Simulation summary

When cubic ZrCu2Zn (Fm-3m) is calculated with r2SCAN, the D_calc is 8.06 g/cc, the energy above the convex hull of competing phases is -3 meV/atom, the cohesive energy is 3.99 eV atom⁻¹ and the density of states at the Fermi level is 0.31 per eV per atom.
When Rb2ScInO4 (Pm) is calculated with r2SCAN, the D_calc is 5.41 g/cc, the energy above the convex hull of competing phases is 46 meV/atom and the cohesive energy is 4.70 eV atom⁻¹.
When triclinic WRe2Se4 (P-1) is calculated with r²SCAN+rVV10, the D_calc is 9.81 g/cc and the cohesive energy is 5.51 eV atom⁻¹.
We ran r2SCAN on trigonal ReRhPd2Pt (P-3m1) and found that its D_calc is 15.73 g/cc, its energy above the convex hull of competing phases is 43 meV/atom, its cohesive energy is 5.45 eV atom⁻¹ and its density of states at the Fermi level is 1.25 per eV per atom.
When PbHfO3 (R3c) is calculated with r2SCAN, the D_calc is 10.11 g/cc, the energy above the convex hull of competing phases is 18 meV/atom and the cohesive energy is 6.30 eV atom⁻¹.
We ran PBE on tetragonal RbBaNi4As4 (P4/mmm) and found that its D_calc is 5.93 g/cc, its energy above the convex hull of competing phases is 12 meV/atom, its cohesive energy is 3.87 eV atom⁻¹ and its density of states at the Fermi level is 0.80 per eV per atom.
When rhombohedral BaScCu8 (R-3m) (treated as non-magnetic) is calculated with r2SCAN, the D_calc is 6.51 g/cc, the cohesive energy is 3.74 eV atom⁻¹ and the density of states at the Fermi level is 0.503 per eV per atom.
We ran r2SCAN on GdOSe (I4/mmm) and found that its D_calc is 7.00 g/cc and its cohesive energy is 5.87 eV atom⁻¹.
When hexagonal NaScO2 (P6_3/mmc) is calculated with BEEF-vdW, the D_calc is 3.41 g/cc.
When orthorhombic BaInGaO4 (Pnma) is calculated with r²SCAN+rVV10, the D_calc is 7.09 g/cc, the energy above the convex hull of competing phases is 126 meV/atom and the cohesive energy is 5.01 eV atom⁻¹.
When monoclinic CrTiO5 (Cc) is calculated with r²SCAN+rVV10, the D_calc is 3.30 g/cc and the cohesive energy is 5.66 eV atom⁻¹.
We ran r²SCAN+rVV10 on Ba4ZnO2N2 (I4/mmm) and found that its D_calc is 5.77 g/cc, its energy above the convex hull of competing phases is 13 meV/atom and its cohesive energy is 4.49 eV atom⁻¹.